Computed values

We ran r²SCAN+U on CrLi2F6 (#136) and found that its computed energy band gap is 0.98 eV. When PtRhSi (#62) (NSP calculation) is calculated with r2SCAN, the ρ is 13.10 g/cm^3, the cohesive energy is 5.99 eV/atom and the density of states at the Fermi level is 0.46 per eV per atom. We ran PBE against the same mixture on ZrLuNS2 (#14) (compare: mixture) and found that its formation energy from competing phases (GGA-PBE) is 86 meV/atom. When MnICl (#25) is calculated with r²SCAN+U, the formation energy from the elements is -1.17 eV/atom. When Li2GeF6 (#136) is calculated with r2SCAN, the ρ is 3.66 g/cm^3, the E_compound − E_competing phases is -72 meV/atom and the cohesive energy is 4.34 eV/atom. We ran r2SCAN on CoPuH8 (#225) and found that its ρ is 7.92 g/cm^3, its cohesive energy is 2.72 eV/atom and its density of states at the Fermi level is 0.442 per eV per atom. We ran r2SCAN on Be2BPN4 (#7) and found that its ρ is 3.32 g/cm^3, its E_compound − E_competing phases is 33 meV/atom and its cohesive energy is 5.73 eV/atom. When Be2Hf (#141) is calculated with r2SCAN, the net spin moment is 0.00 Bohr magnetons per atom. We ran r2SCAN on In2ZnPt (#63) and found that its computed energy band gap is 0.00 eV. When CsAs (#14) is calculated with r²SCAN+rVV10, the ρ is 4.63 g/cm^3, the E_compound − E_competing phases is -12 meV/atom and the cohesive energy is 2.54 eV/atom. We ran r2SCAN on Hf2SrRaO6 (#123) and found that its mean atomic volume is 14.5 Å^3/atom. We ran r²SCAN+U on FeTlO2 (#155) and found that its max. atomic moment is 3.67 μB, its saturation magnetic polarisation J_s is 0.00 T and its ferromagnetic stabilization energy relative to the lowest competing magnetic order is -316.2 meV per magnetic atom. We ran r2SCAN on PdMg2P (#225) and found that its net spin moment is 0.00 Bohr magnetons per atom. We ran r2SCAN on PdNa (#194) and found that its shear modulus is 19 GPa and its elastic modulus is 50 GPa. When CsRbCl2 (R-3m) is calculated with PBE, the net spin moment is 0.00 Bohr magnetons per atom. When LaFrS2 (#160) is calculated with r²SCAN+rVV10, the mean atomic volume is 33.1 Å^3/atom.